DFT results

r2SCAN+D3(BJ) run on hexagonal ZrBe2(11-20) slab [P6/mmm], 9.5 Å slab finished: work function φ = 3.95 eV
r2SCAN run on Ag4Zn [C2/m], Cu substituting for Ag (next to 8 Ag and 4 Zn), 1 in 28 finished: a-axis length = 4.835 Å, b lattice parameter = 14.66 Å, c = 2.905 Å, average bond length at the dopant site (12 nearest neighbors) = 2.795 Å, volumetric strain based on volume per atom = -0.969 %
r2SCAN run on TaWN [P31m] finished: near-Fermi-level density of states (DOS, window half-width ≈ 0.2 eV) = 0.447 states/eV per atom
r2SCAN run on monoclinic ordered In0.25Al0.75As0.75Sb0.25 [C2], neutral vacancy on the As sublattice (next to 2 Al and 2 In), 48-atom simulation cell, with respect to the elemental phases (remark: doubtful) finished: energy of formation = 3.40 eV
r2SCAN run on hexagonal PdYMg [P-62m], Ag incorporated on the Mg sublattice, 1/9 substitution finished: near-Fermi-level density of states (DOS, window half-width ≈ 0.4 eV) = 0.693 states/eV per atom
SCAN+rVV10 run on CsRb4Br5 [Immm], (100) surface, 9.8 Å film finished: E_vac − E_CBM = 1.36 eV
PBEsol run on monoclinic ordered Sn0.25Ge0.75Se0.5Te0.5 [Pm], neutral vacancy on the Te sublattice (site 2 of 2), cell size N_atoms = 32 finished: average nearest-neighbor outward relaxation at the defect site = -0.226 Å, maximum host-atom displacement = 1.184 Å
PET-OMat-S (machine-learned potential) run on trigonal CrMgRbBr6(11-20) slab [P312], 13.3 Å slab finished: surface formation energy = 0.15 J/m2